First-principles data

monoclinic SnCr2Ag2S6 [C2/m] | r2SCAN and PBEsol+U | total (electronic + ionic) dielectric constant: 10